| Compound | Space group | Case | Functional | Softest optical mode frequency at q = 0 (negative if unstable) [cm⁻¹] |
|---|---|---|---|---|
| HfWO5 | I4mm | - | CHGNet 0.3.0 (machine-learned potential) | -148.9 |
| tetragonal Ge3S2Te | I4/mmm | - | MACE-MPA-0 (machine-learned potential) | -120.8 |
| cubic iridium triantimonide | Im-3 | -1.6% uniaxial strain along [111] | DFT-PBEsol | 80.13 |
| rhombohedral ordered Sr0.5Ca0.5F2 | R-3m | - | PET-OMAD-S (machine-learned potential) | 117.1 |